Computed values

Calculations on Al1 Ti1 (space group P4/mmm) (L10 structure, in shear on (111) along [11-2], other stresses relaxed) with r2SCAN meta-GGA (remark: not checked against measurements; run without spin, though a magnetic state lies lower at the highest stress; approximate; only a few wavevectors were tested) yield a true stress at the onset of the first instability (soft phonon mode) of 4.92 GPa and an engineering shear strain at the onset of instability of 13.4 %.